Computed values

At the r2SCAN molecular dynamics level, the recoil ejection of O from the surface of bare tetragonal SrTiO3(001), SrO-ended (kick along the outward normal to the O atom, which has 1 O-Ti and 4 O-Sr bonds to the surface and is outermost, 1.21 nm² cell at 0 K, one trajectory after a recoil of 10.05 eV) (remark: the fragment may still share charge with the slab where its flight was stopped) shows an upward displacement of the O atom at 45.57 fs of 3.57 angstrom and an upward displacement of the O atom at 53.79 fs of 4.02 angstrom.